Calculated properties

* HfO2 (Pca21), F on O's site next to Sc on Hf's site, charge +1, spin 1/2, on the O site with 3 Hf at a mean 2.10 Å, about C1 symmetry, nucleus: Sc with 6 O at 2.08 to 2.27 Å and 1 F at 2.15 Å, part of the defect, 2.27 Å from the atom with the most spin: r²SCAN on HSE06 geometries (remark: a lower, rearranged state exists; the electron may be partly the host's own) ∫(ρ↑ − ρ↓) dV over the atom's Voronoi cell -0.008 electrons
* a-SiO2 surface, OH coverage 4.1 nm⁻², etch step (*O)2SiF(OH) + HF(g) + NH3(g) → (*O)2SiF2 + H2O(g) + NH3(g) (HF replacing OH, with NH3 as the proton's relay), four-coordinate silicon site, initial bond distances 1.59 Å to fluorine and 1.59, 1.61 and 1.63 Å to oxygen, 1.45 nm² cell: r²SCAN+rVV10 (remark: a proton is already shared or passed in the adsorbed state; one patch of a glass that a learned potential made; one site of one small amorphous model; the reference surface relaxed to a lower form; the surface is metastable, as it has a lower form) zero-point correction to the joint adsorption energy of both molecules before they react 0.21 eV
* α-Al2O3 (R-3c), Cr on Al's site, charge -1, spin 2, about C1 symmetry, nucleus: Al with 6 O at 1.85 to 1.99 Å, 3.47 Å from the atom with the most spin: HSE ²⁷Al quadrupolar coupling constant -5.88 MHz, asymmetry of the EFG tensor 0.24, ∫(ρ↑ − ρ↓) dV over the atom's Voronoi cell 0.003 electrons, s-projected spin magnetization within the atom's PAW sphere 0.001 electrons, site-projected net spin of p character (PAW sphere) 0.001 electrons, d contribution to the site's PAW-sphere spin magnetisation 0.001 electrons